formula  case  functional  remark  result
Si(CH3)(OH)2–OSiH3 + HCl (aqueous Si–O cleavage, low-k organosilicate cluster model)  microsolvated by 3 additional H2O, c(preassociated etchant) = 1 mol/L, associative path  PBE0-D3(BJ)/SMD//B3LYP-D4  this method missed its lab check  ΔG of the reactant complex vs. separated reactants (25 °C) 5.7 kJ/mol; Gibbs free energy of the first transition state (Si-Cl bond formation and 2 H transfers) relative to the separated reactants at 25 °C 84.8 kJ/mol; Gibbs energy of the addition intermediate at 25 °C measured from the isolated reactants 86.5 kJ/mol; ΔG_PC relative to isolated reactants (T = 25 °C) 49.2 kJ/mol
HF2⁻ attack on a Si(OH)3-OSi(OH)3 cluster representing SiO2 with Si–O bond rupture in aqueous medium  no further explicit waters, etchant at 1 mol/L, associative path  PBE0-D3(BJ)/SMD//B3LYP-D4  this method missed its lab check; with so few waters the separated reactants lie too high, so the etchant seems too reactive  ΔG of the reactant complex vs. separated reactants (25 °C) -19.8 kJ/mol; Gibbs energy of activation Δ‡G for TS1 measured from the isolated reactants (formation of the Si-F bond, 25 °C) 21.0 kJ/mol; Gibbs energy of the addition intermediate at 25 °C measured from the isolated reactants 4.5 kJ/mol; Gibbs energy of the Si–O cleavage/H-transfer transition state TS2 at 25 °C relative to the reactants at infinite separation 27.9 kJ/mol; ΔG_PC relative to isolated reactants (T = 25 °C) -7.4 kJ/mol